Calculated properties

Si dangling bond (backed by three C) with P in place of the Si near the interface of nitrided SiO2 on the polar faces of 4H-SiC, 0.7 Å into 4H-SiC from interface 1, Si face (0001) of 4H-SiC against nitrided SiO2 by HISS (remark: one site in one model; shallow levels aren't counted) → stable charge state at the VBM of 4H-SiC 2 e, stable charge state at the CBM of 4H-SiC 0.00 e